First-principles data

| compound | system | functional | remark | 2D density of Al(film)···Ta(electrode) close contacts [per nm²] | smallest interatomic separation between film-side Al and electrode-side Ta [Å] | average contact length d_avg from aluminum in the film to tantalum in the electrode [Å] | 2D density of Y(film)···Ta(electrode) close contacts [per nm²] | smallest interatomic separation between film-side Y and electrode-side Ta [Å] | average contact length d_avg from yttrium in the film to tantalum in the electrode [Å] |
|---|---|---|---|---|---|---|---|---|---|
| short-circuited TaN(111)/wz-Al0.75Y0.25N(0001)/TaN(111) heterostructure with each electrode terminated by its Ta plane | t = 8 cation layers, cation-ordered alloy (minority species in zigzag chains), TaN (B1) strained to lattice-match the film, abrupt monodomain model, P directed toward this interface | r2SCAN+rVV10 | not checked against measurements; the electrode is strained by up to 7.8%; an electrode reconstructed | 24.2 | 3.01 | 3.16 | 8.1 | 3.43 | 3.43 |